Calculated properties

Task: estimate the r²SCAN+rVV10 result for Ca3AsP (C2/c).
Answer: electron mass (at 15° from a) 0.36 m_e, electron mass (along b) 0.38 m_e and electron mass (at 15° from the normal to the ab plane) 0.44 m_e